Calculated properties

We ran AM05 on a neutral arsenic vacancy (VAs) (4-fold site) in Sr2Pd4GeAs3 (P-4m2) (30-atom cell) and found that its density of states within about 0.4 eV of the Fermi energy is 0.539 states/eV per atom.
We ran OFR2 on Cd3SnS2TeSe (Pmm2) and found that its density of states within about 0.4 eV of the Fermi energy is 0.140 states/eV per atom.
We ran LDA on a zinc-for-silver substitution (ZnAg) in Ti2Pd3Ag (P4mm) (1 in 4) and found that its density of states within about 0.4 eV of the Fermi energy is 0.591 states/eV per atom.
We ran HSE06 on a neutral copper vacancy (VCu) in CuGe (P6_3/mmc) (32-atom cell) and found that its density of states within about 0.4 eV of the Fermi energy is 0.274 states/eV per atom.
When an oxygen-for-nitrogen substitution (ON) in Ca3N (P6_3/mcm) (1 in 6) is calculated with LDA, the density of states within about 0.4 eV of the Fermi energy is 0.611 states/eV per atom.
When a vanadium-for-niobium substitution in NbS (P-3m1) (1 in 18) is calculated with TM, the density of states within about 0.4 eV of the Fermi energy is 0.656 states/eV per atom.
We ran PBEsol on a neutral oxygen vacancy (VO) (6-fold site) in Ca6MoO8 (Fm-3m) (30-atom cell) and found that its density of states within about 0.4 eV of the Fermi energy is 0.304 states/eV per atom, its spin polarisation near the Fermi level is 87.14 %, its total magnetization of the cell is 4 μ_B and its largest on-site spin moment is 1.234 μ_B.
When a bismuth-for-germanium substitution (BiGe) in Ni9Ge2As (P4/mmm) (1 in 8) is calculated with r²SCAN-L (remark: doubtful: the average over energy may be far from the value at the Fermi level itself, and can even change the other way), the density of states within about 0.4 eV of the Fermi energy is 0.697 states/eV per atom.
When a neutral beryllium vacancy (VBe) (14-fold site) in Be12Nb (I4/mmm) (52-atom cell) is calculated with r2SCAN, the density of states within about 0.4 eV of the Fermi energy is 0.209 states/eV per atom.
When a nickel-for-palladium substitution (NiPd) in PtPdCu6 (P4/mmm) (1 in 4) is calculated with r²SCAN+rVV10, the density of states within about 0.4 eV of the Fermi energy is 0.451 states/eV per atom.
When a gallium-for-aluminum substitution (GaAl) (next to 4 Al, 2 Nb, 4 Ni and 4 Ru) in NbRu2NiAl2 (Amm2) (12.5% Ga) is calculated with BEEF-vdW, the density of states within about 0.4 eV of the Fermi energy is 0.589 states/eV per atom.
When a chlorine-for-boron substitution (ClB) in Sc2Rh4Pt2B (I4/mmm) (1 in 4) is calculated with r²SCAN+rVV10, the density of states within about 0.4 eV of the Fermi energy is 0.586 states/eV per atom.